We ran transition-state theory on HSE06-D3(BJ)//r2SCAN+rVV10 on the reaction F* + Hf(MeCp)2Me(OMe) → Me* + Hf(MeCp)2F(OMe) (Hf(MeCp)2Me(OMe) = methoxo(methyl)bis(methylcyclopentadienyl)hafnium) on amorphous HfO2 with a surface F density of 6.7 nm⁻² (1.19 nm² supercell, gas pressure 10 Pa) (remark: r2SCAN+rVV10 missed its lab check on sticking probabilities; a lower path may exist; one patch of a glass that a learned potential made; the slab has a lower form; with estimated vibrations) and found that its log₁₀ of the net reaction rate per surface site (s⁻¹) at 150 °C, side reactions ignored is -7.4, its log₁₀ of the net reaction rate per surface site (s⁻¹) at 250 °C, side reactions ignored is -3.2, its log₁₀ of the net reaction rate per surface site (s⁻¹) at 350 °C, side reactions ignored is -0.6 and its log₁₀ of the net reaction rate per surface site (s⁻¹) at 450 °C, side reactions ignored is -0.4. We ran transition-state theory on rev-vdW-DF2//r2SCAN+rVV10 on the reaction C4H10N* + H2 → BuNH2 + H* at a full inhibitor layer of butylamine (bound by BuNH2 → C4H10N* + ½ H2; 5.6 per nm²) on bare TiN(100) (1.78 nm² cell, gas at 10 Pa) (remark: r2SCAN+rVV10 missed its lab check on layers' densities and losses; with estimated vibrations) and found that its log10 k_fwd (k_fwd in s⁻¹, adsorbed reactant) at 250 °C is 9.8.